| formula | space group | theory | remark | AgCu2PS4–AgCu2AsS4 mixing energy (Pmn21 endmembers as reference) [meV/atom] |
|---|---|---|---|---|
| Ag2 As1 Cu4 P1 S8 | Pm | DFT-LDA | doubtful: it includes the strain energy of another functional's geometry | 2.110 |